Simulation summary

Within r2SCAN-D4//ωB97X-D3(BJ), the unimolecular gas-phase decomposition of GeF(OH)3 to GeF(OH)2 + OH (remark: not checked against measurements) is found to have a 0 K bond dissociation energy of 4.21 eV.

Within ωB97M-V//ωB97X-D3(BJ), the unimolecular gas-phase decomposition of Ta(OH)3 to Ta(OH)2 + OH (remark: not checked against measurements; a ground state's spin is unsure) is found to have a 0 K bond dissociation energy of 5.22 eV.

Within r2SCAN-D4//ωB97X-D3(BJ), the gas-phase dissociation IrCl2Br2 → IrCl2Br + Br (remark: not checked against measurements; a ground state's spin is unsure) is found to have a 0 K bond dissociation energy of 1.95 eV.

Within ωB97M-V//ωB97X-D3(BJ), the gas-phase dissociation Ti(NMe2)(OH)2 → Ti(NMe2)(OH) + OH (remark: not checked against measurements) is found to have a 0 K bond dissociation energy of 5.27 eV.

Within CCSD(T)//ωB97X-D3(BJ), the gas-phase dissociation Zn(iPr) → Zn + iPr (remark: not checked against measurements) is found to have a 0 K bond dissociation energy of 0.42 eV.

AlOCl → AlCl + O (gas phase) was studied in B2GP-PLYP-D3(BJ)//ωB97X-D3(BJ) (remark: not checked against measurements), where its 0 K bond dissociation energy equals 4.37 eV.

Within PBE0-D3(BJ)//ωB97X-D3(BJ), the gas-phase dissociation ZrEtCl2 → ZrCl2 + C2H5 (remark: not checked against measurements) is found to have a 0 K bond dissociation energy of 2.94 eV.

Within PBE0-D3(BJ)//ωB97X-D3(BJ), the gas-phase dissociation Hacnac → CH3NHC(CH2)CHC(O)CH3 + H (parent molecule: 4-methylamino-3-penten-2-one) (remark: not checked against measurements) is found to have a 0 K bond dissociation energy of 3.73 eV.

Within r2SCAN-D4//ωB97X-D3(BJ), the gas-phase dissociation HfOCl → HfO + Cl (remark: not checked against measurements) is found to have a 0 K bond dissociation energy of 4.77 eV.

Within CCSD(T)//ωB97X-D3(BJ), SiCl2(OSiH3) → SiCl(OSiH3) + Cl (gas phase) (remark: not checked against measurements) is found to have a 0 K bond dissociation energy of 2.72 eV.

BClBr2 → BClBr + Br (gas phase) was studied in ωB97M-V//ωB97X-D3(BJ) (remark: not checked against measurements), where its 0 K bond dissociation energy equals 4.26 eV.

Within r2SCAN-D4//ωB97X-D3(BJ), the gas-phase dissociation Sb(NMe2) → Sb + NMe2 (remark: not checked against measurements; a ground state's spin is unsure) is found to have a 0 K bond dissociation energy of 1.78 eV.

Within ωB97M-V//ωB97X-D3(BJ), CHFCl → CFCl + H (gas phase) (remark: not checked against measurements) is found to have a 0 K bond dissociation energy of 3.16 eV.

Within r2SCAN-D4//ωB97X-D3(BJ), InBr3(CO) → InBr2(CO) + Br (gas phase) (remark: not checked against measurements) is found to have a 0 K bond dissociation energy of 3.26 eV.

the unimolecular gas-phase decomposition of NbO(OH) to NbO + OH was studied in PBE0-D3(BJ)//ωB97X-D3(BJ) (remark: not checked against measurements), where its 0 K bond dissociation energy equals 4.50 eV.

Within CCSD(T)//ωB97X-D3(BJ), the gas-phase dissociation MoCl2(CO)2 → MoCl2(CO) + CO (remark: not checked against measurements; a ground state's spin is unsure) is found to have a 0 K bond dissociation energy of 1.70 eV.

Within CCSD(T)//ωB97X-D3(BJ), the gas-phase dissociation HfH(NMe2) → HfH + NMe2 (remark: not checked against measurements; the spin-orbit correction may lower a closed shell slightly too much) is found to have a 0 K bond dissociation energy of 4.17 eV.

Within PBE0-D3(BJ)//ωB97X-D3(BJ), the gas-phase dissociation NsBu2 → CH3CH2CH(CH3)N + CH3CHCH2CH3 (parent molecule: di-sec-butylaminyl radical) (remark: not checked against measurements) is found to have a 0 K bond dissociation energy of 3.05 eV.

the gas-phase dissociation Hf(NMe2)(OH)2 → Hf(NMe2)(OH) + OH was studied in CCSD(T)//ωB97X-D3(BJ) (remark: not checked against measurements), where its 0 K bond dissociation energy equals 5.39 eV.

Within B2GP-PLYP-D3(BJ)//ωB97X-D3(BJ), the gas-phase dissociation BMe2(CH2tBu) → BMe2 + CH2tBu (remark: not checked against measurements) is found to have a 0 K bond dissociation energy of 4.15 eV.

Within PBE0-D3(BJ)//ωB97X-D3(BJ), AsH2(NH2) → AsH(NH2) + H (gas phase) (remark: not checked against measurements) is found to have a 0 K bond dissociation energy of 2.78 eV.

Within r2SCAN-D4//ωB97X-D3(BJ), the unimolecular gas-phase decomposition of Al(SiCl3)Cl2 to AlCl2 + SiCl3 (remark: not checked against measurements) is found to have a 0 K bond dissociation energy of 2.73 eV.

the gas-phase bond cleavage of CF3CF=CH2 giving CH2CFCF2 + F (parent molecule: 2,3,3,3-tetrafluoropropene) was studied in B2GP-PLYP-D3(BJ)//ωB97X-D3(BJ) (remark: not checked against measurements), where its 0 K bond dissociation energy equals 4.95 eV.

the gas-phase dissociation Hacac → CH3C(OH)CHCO + CH3 (parent molecule: acetylacetone (enol)) was studied in PBE0-D3(BJ)//ωB97X-D3(BJ) (remark: not checked against measurements), where its 0 K bond dissociation energy equals 3.75 eV.

the gas-phase dissociation InMeBr → InMe + Br was studied in r2SCAN-D4//ωB97X-D3(BJ) (remark: not checked against measurements), where its 0 K bond dissociation energy equals 2.51 eV.

Within PBE0-D3(BJ)//ωB97X-D3(BJ), the gas-phase dissociation AlMe2(OPh) → AlMe2 + OPh (remark: not checked against measurements) is found to have a 0 K bond dissociation energy of 4.14 eV.

Within ωB97M-V//ωB97X-D3(BJ), the gas-phase dissociation GeH2(vinyl) → GeH2 + C2H3 (remark: not checked against measurements) is found to have a 0 K bond dissociation energy of 2.49 eV.

the gas-phase dissociation BMe(NH2)2 → BMe(NH2) + NH2 was studied in CCSD(T)//ωB97X-D3(BJ) (remark: not checked against measurements), where its 0 K bond dissociation energy equals 5.43 eV.

Within B2GP-PLYP-D3(BJ)//ωB97X-D3(BJ), the unimolecular gas-phase decomposition of CF3CH2CF3 to CF3CH2 + CF3 (parent molecule: 1,1,1,3,3,3-hexafluoropropane) (remark: not checked against measurements) is found to have a 0 K bond dissociation energy of 4.06 eV.

Within CCSD(T)//ωB97X-D3(BJ), SiCl3I → SiCl3 + I (gas phase) (remark: not checked against measurements) is found to have a 0 K bond dissociation energy of 3.06 eV.

the unimolecular gas-phase decomposition of PH2(CF3) to PH2 + CF3 was studied in B2GP-PLYP-D3(BJ)//ωB97X-D3(BJ) (remark: not checked against measurements), where its 0 K bond dissociation energy equals 2.97 eV.

Within r2SCAN-D4//ωB97X-D3(BJ), the gas-phase dissociation CoMe(CO)3 → CoMe(CO)2 + CO (remark: not checked against measurements; the double hybrid and the other functionals disagree; a ground state's spin is unsure) is found to have a 0 K bond dissociation energy of 1.64 eV.